Computed values

compound  case  functional  remark  result
non-crystalline HfO2 with 6.7 surface OH groups per square nanometer  reaction O-H* + HfI4 → O-HfI3* + HI, 1.19 nm² cell, gas at 10 Pa  transition-state theory on rev-vdW-DF2//r2SCAN+rVV10  this method missed its lab check on sticking probabilities; one patch of a glass that a learned potential made; with estimated vibrations  Arrhenius activation energy of the reaction from the adsorbed state at 250 °C 0.53 eV; log k (base 10, k in s⁻¹) for the surface reaction from the adsorbed state at 250 °C 7.3; base-10 logarithm of the reverse rate coefficient in s⁻¹ at 250 °C 10.0; log10 of the reactive sticking probability at 250 °C 0.0
a-SiO2 (4.1 Si-CH3/nm²)  reaction Ru(tmm)(CO)3 → Ru(tmm)(CO)2* + CO (Ru(tmm)(CO)3 = tricarbonyl(trimethylenemethane)ruthenium), 1.45 nm² cell, gas at 10 Pa  transition-state theory on HSE06-D3(BJ)//r2SCAN+rVV10  r2SCAN+rVV10 missed its lab check on sticking probabilities; may include the release of crowding strain; one patch of a glass that a learned potential made; the saddle may be that of another motion; the slab may have a lower form  Arrhenius activation energy of the reaction from the adsorbed state at 250 °C 1.79 eV; log k (base 10, k in s⁻¹) for the surface reaction from the adsorbed state at 250 °C -2.4; base-10 logarithm of the reverse rate coefficient in s⁻¹ at 250 °C 9.3; log10 of the reactive sticking probability at 250 °C -14.3
O-covered TiN(111) (1 ML O in the sites the next N layer would occupy), 1/3 of the O carrying H  reaction Ru(chd)(CO)3 → Ru(chd)(CO)2* + CO (Ru(chd)(CO)3 = tricarbonyl(1,3-cyclohexadiene)ruthenium), 0.93 nm² cell, gas at 10 Pa  transition-state theory on r2SCAN+rVV10  this method missed its lab check on sticking probabilities  Arrhenius activation energy of the reaction from the adsorbed state at 250 °C 1.70 eV; log10 of the attempt frequency for reaction from the adsorbed state in s⁻¹ at 250 °C 14.6; log k (base 10, k in s⁻¹) for the surface reaction from the adsorbed state at 250 °C -1.8; base-10 logarithm of the reverse rate coefficient in s⁻¹ at 250 °C 7.6; log10 of the reactive sticking probability at 250 °C -12.4
bare C54 TiSi2(001) surface  reaction Hf(NMe2)4 → C8H23HfN4* + H* (by C-H scission; Hf(NMe2)4 = tetrakis(dimethylamido)hafnium) at a full inhibitor layer of trimethoxy(propyl)silane (bound by Si(nPr)(OMe)3 → SiC5H13O2* + CH3O*; 1.3 per nm²), 1.57 nm² cell, gas at 10 Pa  transition-state theory on optB88-vdW//r2SCAN+rVV10  not checked against measurements; an unconfirmed saddle; the slab has a lower form; with estimated vibrations  Arrhenius activation energy of the reaction from the adsorbed state at 250 °C 1.00 eV; log k (base 10, k in s⁻¹) for the surface reaction from the adsorbed state at 250 °C -1.5; base-10 logarithm of the reverse rate coefficient in s⁻¹ at 250 °C 9.9; log10 of the reactive sticking probability at 250 °C -11.8
AlN(0001) with 3/4 ML NH2 and 1/4 ML NH3 on the top-layer Al atoms  reaction Hacac → C5H7O2* + H* (Hacac = acetylacetone (enol)), 1.00 nm² cell, gas at 10 Pa  transition-state theory on ωB97M-V//r2SCAN+rVV10  r2SCAN+rVV10 missed its lab check on sticking probabilities; from a constrained structure, not a true saddle; the polar slab has an unscreened field; with estimated vibrations  Arrhenius activation energy of the reaction from the adsorbed state at 250 °C 0.60 eV; log k (base 10, k in s⁻¹) for the surface reaction from the adsorbed state at 250 °C 7.1; base-10 logarithm of the reverse rate coefficient in s⁻¹ at 250 °C 8.6; base-10 logarithm of the per-site forward rate in s⁻¹ at 250 °C, assuming no reverse reaction 0.2
clean (0001) facet of Ru  reaction Ru(EtCp)2 → C14H17Ru* + H* (by C-H scission; Ru(EtCp)2 = bis(ethylcyclopentadienyl)ruthenium) at a full inhibitor layer of butanal (bound by butanal → C4H7O* + ½ H2; 3.8 per nm²), 1.57 nm² cell, gas at 10 Pa  transition-state theory on optB88-vdW//r2SCAN+rVV10  not checked against measurements; the inhibitors move aside, over an unknown barrier; with estimated vibrations  Arrhenius activation energy of the reaction from the adsorbed state at 250 °C 1.33 eV; log k (base 10, k in s⁻¹) for the surface reaction from the adsorbed state at 250 °C 0.0; base-10 logarithm of the reverse rate coefficient in s⁻¹ at 250 °C 8.1; log10 of the reactive sticking probability at 250 °C -10.0
non-crystalline Ta2O5 with 4.7 surface OH groups per square nanometer  reaction O-H* + Ru(EtCp)(NC4H4) → O-Ru(EtCp)* + pyrrole (Ru(EtCp)(NC4H4) = (ethylcyclopentadienyl)(pyrrolyl)ruthenium), 1.27 nm² cell, gas at 10 Pa  transition-state theory on rev-vdW-DF2//r2SCAN+rVV10  this method missed its lab check on sticking probabilities; a lower path may exist; one patch of a glass that a learned potential made; the slab has a lower form  Arrhenius activation energy of the reaction from the adsorbed state at 250 °C 1.13 eV; log k (base 10, k in s⁻¹) for the surface reaction from the adsorbed state at 250 °C 2.1; base-10 logarithm of the reverse rate coefficient in s⁻¹ at 250 °C 10.0; log10 of the reactive sticking probability at 250 °C -2.1
a-Si3N4 slab terminated by NH2 (4.3 nm⁻²) and NH (4.3 nm⁻²)  reaction [C2H2O2]H* + RuO4 → [C2H2O2]ORuO2(OH)* at a full inhibitor layer of acetic acid (bound by AcOH + NH2* → C2H3O2* + NH3; 4.3 per nm²), less one molecule per cell,, 1.16 nm² cell, gas at 10 Pa  transition-state theory on optB88-vdW//r2SCAN+rVV10  not checked against measurements; its edge-sharing tetrahedra may be unusually reactive; one patch of a glass that a learned potential made; the slab has a lower form; with estimated vibrations  Arrhenius activation energy of the reaction from the adsorbed state at 250 °C 1.26 eV; log k (base 10, k in s⁻¹) for the surface reaction from the adsorbed state at 250 °C -0.3; base-10 logarithm of the reverse rate coefficient in s⁻¹ at 250 °C -0.4; log10 of the reactive sticking probability at 250 °C -9.7
Cu2O(100) with bridging OH at an areal density of 5.6/nm², standing in for copper's native oxide  reaction O-H* + Hf(MeCp)2Me(OMe) → O-Hf(MeCp)2Me* + MeOH (Hf(MeCp)2Me(OMe) = methoxo(methyl)bis(methylcyclopentadienyl)hafnium), 1.43 nm² cell, gas at 10 Pa  transition-state theory on optB88-vdW//r2SCAN+rVV10  r2SCAN+rVV10 missed its lab check on sticking probabilities  Arrhenius activation energy of the reaction from the adsorbed state at 250 °C 0.61 eV; log k (base 10, k in s⁻¹) for the surface reaction from the adsorbed state at 250 °C 5.4; base-10 logarithm of the reverse rate coefficient in s⁻¹ at 250 °C 10.6; log10 of the reactive sticking probability at 250 °C -3.2
clean (111) facet of Cu  reaction Si(nBu)(OH)3 → C4H11O3Si* + H* (by O-H scission; Si(nBu)(OH)3 = butyltrihydroxysilane), 0.88 nm² cell, gas at 10 Pa  transition-state theory on rev-vdW-DF2//r2SCAN+rVV10  this method missed its lab check on sticking probabilities; crowded by its periodic images  Arrhenius activation energy of the reaction from the adsorbed state at 250 °C 0.81 eV; log k (base 10, k in s⁻¹) for the surface reaction from the adsorbed state at 250 °C 4.5; base-10 logarithm of the reverse rate coefficient in s⁻¹ at 250 °C 3.7; log10 of the reactive sticking probability at 250 °C -6.2
non-crystalline InGaZnO4 with 6.9 surface OH groups per square nanometer  reaction [C4H9S]* + MoO2Cl2 → Cl* + [C4H9S]MoO2Cl at a full inhibitor layer of butanethiol (bound by BuSH + OH* → C4H9S* + H2O; 5.2 per nm²), less one molecule per cell,, 1.16 nm² cell, gas at 10 Pa  transition-state theory on r2SCAN+rVV10  not checked against measurements; an unconfirmed saddle; one patch of a glass that a learned potential made; the slab has a lower form; with estimated vibrations  Arrhenius activation energy of the reaction from the adsorbed state at 400 °C 0.26 eV; log10 of the attempt frequency for reaction from the adsorbed state in s⁻¹ at 400 °C 13.2; log k (base 10, k in s⁻¹) for the surface reaction from the adsorbed state at 400 °C 11.3; base-10 logarithm of the reverse rate coefficient in s⁻¹ at 400 °C 10.9; log10 of the reactive sticking probability at 400 °C -1.4
hydroxylated m-ZrO2(-111) with 4.5 bridging OH/nm²  reaction O-H* + Ru(tmm)(CO)3 → O-Ru(CO)3(tmm·H)* (Ru(tmm)(CO)3 = tricarbonyl(trimethylenemethane)ruthenium), 1.33 nm² cell, gas at 10 Pa  transition-state theory on HSE06-D3(BJ)//r2SCAN+rVV10  r2SCAN+rVV10 missed its lab check on sticking probabilities; a lower path may exist; with estimated vibrations  Arrhenius activation energy of the reaction from the adsorbed state at 250 °C 1.03 eV; log k (base 10, k in s⁻¹) for the surface reaction from the adsorbed state at 250 °C 3.2; base-10 logarithm of the reverse rate coefficient in s⁻¹ at 250 °C 5.2; base-10 logarithm of the per-site forward rate in s⁻¹ at 250 °C, assuming no reverse reaction -2.6